First-principles data

* missing O atom with added H near the Al2O3-on-As-terminated-In0.5Ga0.5As(001) interface, 1.0 Å into amorphous Al2O3 from interface 1, the upper As-terminated In0.5Ga0.5As(001) face against Al2O3: HISS (remark: one site in one model; the same calculation in HSE06 missed its lab check) (+1/-1) charge transition level above the VBM of In0.5Ga0.5As 0.63 eV
* hydroxylated α-Al2O3(1-102) surface with 4.1 terminal and 4.1 bridging OH groups per nm², band of the bend of OH bonded to three Al (the higher in wavenumber of 2 such; 3 modes per cell) at the reacting site before the step O-H* + SiMe3(NMe2) → O-SiMe3* + HNMe2, A_cell = 1.2 nm²: DFT (PBEsol) (remark: such values missed their lab check in r2SCAN+rVV10) intensity-weighted ⟨ν̃_harm⟩ 1266 cm⁻¹
* Ga2O3 (amorphous), O atom (bonded to 3 Ga at 1.85 to 1.92 Å), pristine, quenched model 5: DFT (r2SCAN) (remark: such values missed their lab check; a learned potential made the glass) NQCC C_Q for ¹⁷O 5.73 MHz, electric-field-gradient (EFG) asymmetry η 0.60
* amorphous Ga-Zn-O with Ga:Zn = 2:1, O atom (bonded to 2 Ga and 1 Zn at 1.83 to 2.10 Å), pristine, quenched model 6: HSE06 on r²SCAN geometries (remark: such values missed their lab check; a learned potential made the glass) NQCC C_Q for ¹⁷O 5.13 MHz
* amorphous Al2O3 on β-Ga2O3(-201), O atom (bonded to 3 Al at 1.75 to 1.99 Å; 2.7 Å from the defect's centre; 1.3 Å into the amorphous Al2O3 from the interface) at an O vacancy with added H (charge +1; 0.9 Å into the amorphous Al2O3 from the interface) in a stack: r²SCAN ΔSCF on HSE06 geometries (remark: atoms' shifts narrowly missed their lab check; one small model of the interface; the glass has partly ordered; includes this model's interface dipole) O 1s core-level binding-energy shift vs. the mean line in undefected β-Ga2O3 0.65 eV
* Si(100)-(2×1), with one OH and one H on each dimer, and every OH on the same side of the row, then modified (OH replaced by F: 3.4 per nm²), recoil ejection of SiF from the surface, kick along the outward normal to the group SiF as a whole, which has 3 Si-Si bonds to the surface and whose Si lies 1.51 Å below the highest atom, 1.18 nm² cell at 0 K: PBEsol on r²SCAN geometries (remark: the same calculation in r2SCAN missed its lab check on differences between elements' cohesive energies) unrelaxed binding energy of SiF (cost of removal as a neutral unit, all atoms fixed) 6.39 eV
* hydroxylated w-ZnO(0001) with a bridging OH coverage of 5.6 nm⁻², C atom (in C7H19N2Sn; bonded to H, 2 C and Sn) of the adsorbed product of the step O-H* + Sn(iPr)(NMe2)3 → O-Sn(iPr)(NMe2)2* + HNMe2, adsorption density 0.92 nm⁻²: r²SCAN on r²SCAN+rVV10 geometries (remark: the slab has an unscreened polarization field; the product may have lower forms) ground-state partial charge on C from Bader analysis -0.27 e, q_Bader(C) with the core hole (hole charge included) -1.12 e, ΔN_Bader of the adsorbate (core-hole state minus ground state, overestimates charge transfer) 0.24
* single Mg adatom at an A step (with a square microfacet) of Ru(0001): DFT (PBEsol) E_step − E_terrace (adatom at the lower step edge) -0.809 eV
* HfO2(-111) (monoclinic), bare slab with 10.7 HBr per nm² added, recoil ejection of H3O from the surface, 0 K, 1.31 nm² cell, kick of H3O as one unit along the outward surface normal, not covalently bound, O 1.57 Å beneath the topmost atom: r²SCAN molecular dynamics (remark: not checked against measurements; it's an ion on the surface but leaves neutral, so this includes moving an electron; it passes close to another atom; the threshold for a recoil of one of its atoms alone could be quite different) recoil energy threshold 5.96 eV, E_th(recoil)/E_removal(frozen atoms) 1.09
* hydroxylated m-ZrO2(-111) slab with 4.5 bridge-bonded OH per nm² of surface, surface Zr atom (bonded to 6 O and H; 1.6 Å below the adsorbate-free surface's top heavy atom; one of 2 alike) beside intact adsorbed SiH4, adsorption density 0.75 nm⁻²: HSE06 ΔSCF on r²SCAN+rVV10 geometries (remark: its lab check passed, but had no case like this; a bond of the surface opens; less sure for a transition metal in a compound) zirconium 3d5/2 core-electron binding energy shift (ΔCEBE) from the same level in the substrate -0.06 eV
* otherwise H-covered AlN(0001), reaction N2H4(g) + C2H5* → N2H3* + C2H6(g) (exchange with a surface group; the molecule's H atom bonds to the surface group's C atom, and the rest of the molecule stays on the surface) at a surface Al atom, H on three top atoms in four, a neighbouring Al bears H, 1.00 nm² cell: r²SCAN+rVV10 (remark: not checked against measurements; the surface rearranged as it relaxed) E(TS) − E(adsorbed reactants) 1.50 eV, relative energy of the TS (separated reactants = 0) -1.09 eV, reverse activation barrier E_a,r with respect to the adsorbed products 2.08 eV
* amorphous mixed oxide of indium, gallium and zinc in the atomic proportions 1:1:4, In atom (bonded to 5 O; to 6 O without the defect; 3.41 Å from the defect) at interstitial H (charge -1; as a hydroxyl; nearest metals Zn at 2.4 Å, Ga at 2.6 Å, Zn at 2.6 Å, Ga at 2.7 Å and Zn at 2.8 Å): HSE06 on r²SCAN geometries (remark: such values missed their lab check, which had only other elements; a learned potential made the glass; the structure isn't a minimum in HSE06; it may ionize in a larger cell; metals trap two of the electrons, and in HSE06 such forms are almost never as stable as charge +1; includes a lasting rearrangement of the glass; the sign means little, as η is near 1) C_Q (e²qQ/h) of ¹¹⁵In 271 MHz
* second intermediate in the aqueous cleavage of the Si-O bond of SiF3-OGa(OH)2(H2O) (a cluster model of a silicate of Ga) by H3PO4, 3 further explicit waters, etchant at 1 mol/L, associative path; at this point: adduct: ωB97M-V/SMD//B3LYP-D4 Si-O Wiberg bond order (bond to the leaving group) 0.49, partial charge on the central Si from IAO population analysis 2.04 e, IAO atomic charge on the departing O atom -0.82 e
* clean (110) facet of GaAs, etch step HCl(g) → Cl (on 1 Ga) + H (on 1 As) (HCl splitting its H-Cl bond, starting over Ga and As), 1.35 nm² slab model: HSE06-D3(BJ)//r²SCAN+rVV10 (remark: for a side route, as the step probably has no barrier; its k-points omit Γ, so the gap may be too wide) calculated thin-slab band gap including surface states at the transition state 2.04 eV
* amorphous phase of InGaZnO4, reaction Zn-O + NH3 → Zn-NH2 + H-O of one molecule with one Zn-O bond, attack on Zn in one ZnO5 unit, breaking a representative 1.97 Å bond to O with 1 Zn and 3 In neighbors at 92°, 115° and 139° to that bond: rev-vdW-DF2 on r²SCAN+rVV10 geometries (remark: barely checked against measurements; a learned potential made the glass; other bonds change too; probably about 0.2 eV too low, to judge by coupled cluster on molecules; the search is unsure in glasses with a metal; the attacked bond doesn't fully break) saddle-point energy (isolated molecule + pristine glass taken as zero) 1.97 eV
* Pca2₁ ZrO2 with 12.5% Ti on the cation sites, Zr28Ti4O64 SQS (one configuration), (111) film strained biaxially by 0%, collective polarization reversal with role reversal of polar and spacer layers: DFT (LDA) (remark: the same calculation in r2SCAN+rVV10 missed its lab check; real films switch at far lower fields) intrinsic switching field from the maximum slope of the energy path, forward 10.0 MV/cm, intrinsic E_c from the steepest slope of the path (backward) 9.1 MV/cm